Simulation summary

compound; method; remark; result
amorphous 60HfO₂–28.9ZrO₂–8.3Al₂O₃–2.8La₂O₃ (mol%); r²SCAN+rVV10; a learned potential made the glass; "mean Born charge (Al) 2.96 e; mean Born charge (Hf) 4.95 e; mean Born charge (La) 4.30 e; mean Born charge (O) -2.45 e; mean Born charge (Zr) 5.02 e"
amorphous Hf₀.₇₄Si₀.₂₆O₀.₉₃₈N₀.₇₀₈; r²SCAN+rVV10; a learned potential made the glass; "mean Born charge (Hf) 4.80 e; mean Born charge (N) -2.98 e; mean Born charge (O) -2.48 e; mean Born charge (Si) 3.46 e"